Simulation summary

With RPBE on rescaled r²SCAN geometries, we obtain for a free-standing 1.02 nm diameter [100] nanowire of TiSi (Pnma) (36 atoms per repeat, as Ti18Si18, 300 K, current along the wire) (remark: not checked against measurements; functionals differ widely on its moments) a ballistic conductance for a Fermi level shift of -0.2 eV of 2.98 G₀, a ballistic conductance for a Fermi level shift of -0.1 eV of 2.17 G₀, a ballistic conductance for a Fermi level shift of +0.1 eV of 1.72 G₀ and a ballistic conductance for a Fermi level shift of +0.2 eV of 2.02 G₀.

With RPBE at r²SCAN's lattice, we obtain for a Ca atom occupying a Zr lattice site paired with a N atom occupying an O lattice site in m-ZrO₂ (charge +3, at a 3-fold site of O, C1 symmetry, local vibrational mode: the 2nd highest of 3, mainly a stretch of O-N) (remark: its lab check passed, but had no case like this; the structure may be metastable in r2SCAN) an ω_harm of 1136 cm-1.

With rev-vdW-DF2, we obtain for SiH₃ adsorbate on the Si-terminated (011) surface of IrSi (axis setting b < a < c) precovered with 7.6 Si atoms per nm² (slab cell with a surface area of 1.57 nm²) a Bader charge on the adsorbate (net) of 0.12 e, a work-function difference between the surface with and without the adsorbate of -0.06 eV and an ω_max of the adsorbate (harmonic) of 2158 cm-1.

Calculations on oxygen vacancy (V_O) close to the interface between amorphous SiO₂ and amorphous InGaZnO₄ (model 2) (in the amorphous SiO₂, 0.4 Å away from interface 1) with TASK (remark: one site in one model; includes a wider rearrangement of the stack; an unsure charge correction; the same calculation in HSE06 missed its lab check) yield a defect level (+2/0) above E_V of a-InGaZnO₄ of 0.75 eV.

With r²SCAN+rVV10, we obtain for a 6-atom Nb cluster on graphene (lowest form found, unreacted with the surface) (remark: this method missed its lab check) an energy gain per atom on clustering of isolated adatoms (positive if clustering is favourable) of 2.97 eV, an energy per atom above the bulk-metal reference of 2.49 eV, a cluster binding energy per atom with respect to atoms in vacuum (> 0 if bound) of 4.27 eV, an E_frag (4 + 2 atoms, fragments adsorbed) of 5.54 eV and an E_frag (3 + 3 atoms, fragments adsorbed) of 4.71 eV.

With optB88-vdW//rev-vdW-DF2, we obtain for the reaction Ni(CH3CH(CH3)NC(CH3)NC(CH3)CH3)(iPr-amd)* → Ni(iPr-amd)* + CH3CH(CH3)NC(CH3)NC(CH3)CH3* on Al-terminated NiAl(100) (iPr-amd: N,N'-diisopropylacetamidinate) (remark: this method puts whole depositions too far uphill) a reaction energy relative to isolated adsorbed species, without coadsorbate interactions of -1.28 eV.

Calculations on a vacancy of O in alpha-quartz GeO2 (P3121) (net spin 1 μB at charge +1 and 0 μB at charge 0, in a metastable form at charge 0) with DFT-HSE06 (remark: one charge is never the lowest (negative U); such values missed their lab check) yield a relaxation energy in charge state +1, from the equilibrium geometry of charge state 0 of 1.33 eV, a Huang–Rhys factor on the q = +1 potential energy surface, starting from the q = 0 structure of 50, an effective phonon frequency ħΩ for charge state +1 in the +1/0 configuration coordinate diagram of 22 meV, a relaxation energy in charge state 0, from the equilibrium geometry of charge state +1 of 1.33 eV, a Huang–Rhys factor on the q = 0 potential energy surface, starting from the q = +1 structure of 47 and an effective phonon frequency ħΩ for charge state 0 in the +1/0 configuration coordinate diagram of 24 meV.

With HISS, we obtain for a Si vacancy with added 4 H near the interface of pseudomorphic Si0.5Ge0.5 on Si(001) (3.4 Å into the Si from interface 1) (remark: one site in one model; not checked against measurements) an energy required to remove 4 H as free atoms, with the charge staying at 0 of 12.90 eV, an E_bind (positive = bound) referenced to 4 H atoms in vacuum, E_F = E_V of Si₀.₅Ge₀.₅ of 12.90 eV and a binding energy relative to 4 free H atoms (positive if bound), Fermi level at the CBM of Si₀.₅Ge₀.₅ of 11.94 eV.

Calculations on an O atom (bonded to 1 In and 3 Zn; 2.96 Å from the defect) (the higher in coupling of 2 such) at an O vacancy (charge +2; the missing O was bonded to 2 In and 2 Zn; nearest metals Zn at 2.3 Å, Zn at 2.4 Å, In at 2.4 Å, In at 2.7 Å and Zn at 2.9 Å) in a-InZnO (In:Zn = 1:5) with LAK on r²SCAN geometries (remark: such values missed their lab check; a learned potential made the glass; the sign means little, as η is near 1) yield a ¹⁷O NMR quadrupolar coupling parameter C_Q of -1.19 MHz.

Calculations on an interstitial O at the 180° domain wall on (100) in polar orthorhombic (Pca21) HfO₂ (tetragonal sense reversed at the wall, polar layers in step, q = -2, defect at (0, 0, 0.5) of the non-polar parent cell, 51 Å²/defect of wall) with r²SCAN+rVV10 (remark: not checked against measurements; the interstitial leaves its cage as the wall passes; the defect changes its form as the wall passes; a layer can be half reversed, so the wall's places are only nominal; the extra O can hold its layer partly reversed; the wall slides freely from some places; uncorrected for its images' field, which can attract the wall) yield a defect binding energy at the domain wall, where positive values favour binding of 0.372 eV.

Calculations on the gas-phase ion-pair formation e⁻ + Ti(OMe)4(AsH3) → Ti(OMe)4⁻ + AsH3⁺ + e⁻ with ωB97M-V//ωB97X-D3(BJ) (remark: not checked against measurements) yield an E_th (thermochemical, 0 K) of 9.33 eV.

With r²SCAN+rVV10, we obtain for the MgO(100)-supported Re_3 cluster (bare support) (most stable isomer lying flat on the surface) (remark: the program warned about an electronic state; the flat form isn't level) a smallest Re-Re separation within the cluster of 2.21 angstrom, a nearest-neighbor distance to a surface O atom of 2.01 angstrom, a sum of the Bader charges of the cluster atoms of -0.39 e, a net spin magnetization of the cluster by Hirshfeld partitioning of 2.7 Bohr magnetons and a cluster/support interaction energy with the isolated cluster kept at its adsorbed geometry (positive for attraction) of 3.55 eV.

With DFT-r2SCAN, we obtain for a Zn atom (bonded to 4 O and 1 H; to 4 O without the defect; 1.82 Å from the defect) at interstitial H (charge -1; as H on metal; nearest metals Ga at 1.6 Å, Zn at 1.8 Å, Ga at 2.9 Å, Ga at 3.2 Å and In at 3.4 Å) in amorphous 3:2:1 indium-gallium-zinc oxide (remark: not checked against measurements; a learned potential made the glass; usually not the lowest form at this charge; without the cell's charged background, about 0.2 eV higher per unit of positive charge; with the core hole its sign may differ) an initial-state contribution to the Zn 1s binding energy shift from the average over Zn atoms in the defect-free film of 0.14 eV and a ΔE_B(Zn 1s, initial state) with respect to the same site in the defect-free cell of -0.01 eV.

With PBEsol on rescaled r²SCAN geometries, we obtain for a free-standing 1.79 nm thick (001) film of PtSi (Pnma) (24 atomic layers, both faces Si-terminated and cut 0.66 Å above the next Pt layer, 300 K, current along [100]) (remark: not checked against measurements) a ballistic conductance normalised to width of 7.93 G₀/nm, an area-specific ballistic conductance G_bal/A of 0.346 ×10¹⁵ S/m², a ballistic conductance per unit area relative to bulk of 0.768 and a (σ/τ)/(σ/τ)_bulk at equal constant τ of 0.638.

Calculations on a Ga atom (bonded to 4 O at 1.80 to 1.89 Å) in amorphous In-Ga-Zn oxide (In:Ga:Zn = 1:3:2) (defect-free, quenched sample 8) with HSE06 on r²SCAN geometries (remark: such values missed their lab check; a learned potential made the glass) yield a ⁷¹Ga C_Q of -17.0 MHz.

Calculations on an O atom (bonded to 1 Ga and 3 Zn at 1.90 to 2.18 Å) in a-GaZnO (Ga:Zn = 1:5) (no defects, quench #7) with DFT-r2SCAN (remark: such values missed their lab check; a learned potential made the glass) yield a ¹⁷O NMR quadrupolar coupling parameter C_Q of -4.05 MHz and an electric-field-gradient (EFG) asymmetry η of 0.79.

With rev-vdW-DF2, we obtain for the transition state for diffusion of C into the Al-terminated Al3Ta(110) surface (1.4 C atoms/nm², between its most stable site on the surface and that up to 2.15 Å deep) a maximum host-atom displacement of 0.37 angstrom and an E_strain(host) of 1.25 eV.

Calculations on Ir(Me-amd)(CO)₂ + Cl → Ir(CH₃NC(CH₂)NCH₃)(CO)₂ + HCl in the gas phase (Me-amd: N,N'-dimethylacetamidinate) with ωB97X-D3(BJ) yield an activation entropy ΔS‡ at 298 K and 1 bar for the doublet pathway from isolated reactants of -134.0 J/(mol K) and a ZPE contribution to ΔH‡ relative to the separated reactants on the doublet surface of -16.2 kJ/mol.

With HISS + transition-state theory with a kT/h prefactor, we obtain for an unbroken Si-O bond near the SiO₂-on-Si(001) interface (0.5 Å into the Si from interface 1, total charge 0, reaction: Si-O + H2O → Si-OH + H-O) (remark: one path at one site in one model; not checked against measurements) a log₁₀ of the forward reaction rate (s⁻¹) including zero-point energy at 125 °C of -7.2, a log₁₀ of the forward reaction rate (s⁻¹) including zero-point energy at 400 °C of 1.3, a log10 of the ZPE-corrected reverse rate constant in s⁻¹ at 125 °C of 3.7 and a log10 of the ZPE-corrected reverse rate constant in s⁻¹ at 400 °C of 7.7.

With PBE0-D3(BJ)//ωB97X-D3(BJ), we obtain for the gas-phase ligand exchange BBr3 + TiCl4 → BBr2Cl + TiBrCl3 (remark: not checked against measurements) an enthalpy of the singlet transition state for step 2 of 2 relative to the separated reactants at 298 K of 18.5 kJ/mol.

With harmonic transition-state theory on rev-vdW-DF2, we obtain for the reaction AlH3(N(CH3)3)* → AlH3* + N(CH3)3* on Rh(111) precovered with 1.9 acac per nm² (1.57 nm² cell, acac: acetylacetonate) (remark: this method missed its lab check on clean surfaces' barriers; the barrier may be too high, as the path starts above the reactants' lowest state; only an estimate, as no saddle converged; may be too fast, as any rise to the separated fragments isn't counted) a base-10 logarithm of the reaction probability per incident gas molecule at 300 °C, if not blocked by the layer of 0.0.

Calculations on Au on C's site in V2AlC (P63/mmc) with DFT-r2SCAN (remark: not checked against measurements) yield a dissolution energy of Au with bulk Au and diamond as reference states of 7.30 eV.

With r²SCAN with a full core hole, we obtain for an O atom (neighbours Ga at 1.89 Å (which has 4 O), Ga at 2.02 Å (5 O), In at 2.19 Å (7 O), In at 2.23 Å (6 O)) in a-InGaO (In:Ga = 2:1) (defect-free, melt-quenched sample 2, broadened by 1 eV, energy scale aligned to the experimental peak of ZnO) (remark: not checked against measurements; a learned potential made the glass) an O K-edge absorption cross section at the 1st of 4 peaks of 1.02 Mb, a X-ray absorption cross-section σ at the 2nd of 4 O K-edge peaks of 0.75 Mb, an O K-edge absorption cross section at the 3rd of 4 peaks of 0.89 Mb and an O K-edge absorption cross section at the 4th of 4 peaks of 0.34 Mb.

Calculations on the pre-reaction complex of the gas-phase silylation ScBr₃ + SiHCl₃ → Sc(SiCl₃)Br₂ + HBr (spin singlet) with ωB97X-D3(BJ) yield a Sc-Br bond length (bond that breaks during the reaction) of 2.44 angstrom, a MBO of the Sc–Br bond that breaks in the reaction of 1.01, a H-Si bond length (bond that breaks during the reaction) of 1.46 angstrom, a MBO of the H–Si bond that breaks in the reaction of 0.95, a separation of the scandium and silicon atoms between which the reaction forms a bond of 3.71 angstrom and a Mayer bond order of the new Sc–Si bond made by the reaction of 0.00.